{"compound": "WN (tungsten mononitride)", "space_group": "P6_3/mmc", "system": "neutral W monovacancy (site 1 of 2), 32-atom cell, N-rich growth conditions", "method": "PBEsol", "formation energy [eV]": -0.99}
{"compound": "ordered Ge0.25Si0.75O2", "space_group": "P2/m", "system": "neutral Si monovacancy (site 2 of 2), pure-element reservoirs, 48-atom supercell", "method": "MACE-MPA-0 (machine-learned potential)", "formation energy [eV]": 13.16}
{"compound": "ordered Cd0.5Hg0.5Te", "space_group": "R3m", "system": "neutral Hg monovacancy, pure-element reservoirs, 28-atom supercell", "method": "WC", "remark": "doubtful: it includes the strain energy of another functional's geometry", "formation energy [eV]": 1.79}
{"compound": "YPbPSe", "space_group": "P4/mmm", "system": "neutral P-on-Se antisite defect, pure-element reservoirs, 32-atom supercell", "method": "PET-OMAD-S (machine-learned potential)", "formation energy [eV]": 0.92}
{"compound": "MnGa4", "space_group": "Im-3m", "system": "neutral Mn-on-Ga antisite, 30-atom cell, Ga-rich", "method": "PBEsol", "formation energy [eV]": 2.45}
{"compound": "TiSSe", "space_group": "P3m1", "system": "neutral Se interstitial, 27-atom cell, from the pure elements", "method": "PBE+D3(BJ)", "formation energy [eV]": 2.51}
{"compound": "ordered Si0.5Sn0.5", "space_group": "P3m1", "system": "neutral Si-on-Sn antisite defect, 36-atom cell, Si-rich growth conditions", "method": "r²SCAN", "remark": "doubtful: it includes the strain energy of another functional's geometry", "formation energy [eV]": 0.53}
{"compound": "CsInMoWO8", "space_group": "P3m1", "system": "neutral O monovacancy (site 4 of 4), pure-element reservoirs, 36-atom supercell", "method": "PBEsol", "remark": "doubtful: it includes the strain energy of another functional's geometry", "formation energy [eV]": 4.18}
{"compound": "TiNbAl6", "space_group": "C2/m", "system": "neutral Al monovacancy (next to 8 Al, 1 Nb and 3 Ti), pure-element reservoirs, 24-atom supercell", "method": "SCAN", "remark": "doubtful: it includes the strain energy of another functional's geometry", "formation energy [eV]": 2.84}
{"compound": "ordered CoGe0.25Si0.75", "space_group": "R3", "system": "neutral Ge monovacancy, pure-element reservoirs, 32-atom supercell", "method": "PET-OMat-S (machine-learned potential)", "formation energy [eV]": 1.28}
{"compound": "Ru2CoNi3Al6", "space_group": "Cmmm", "system": "neutral Al-on-Ni antisite (8-fold site), 36-atom cell, from the pure elements", "method": "PBE", "formation energy [eV]": 1.42}
{"compound": "ordered Si0.5Ge0.5", "space_group": "Cm", "system": "neutral Si monovacancy (site 1 of 6), 36-atom cell, Si-rich growth conditions", "method": "r²SCAN", "remark": "doubtful: it includes the strain energy of another functional's geometry", "formation energy [eV]": 3.64}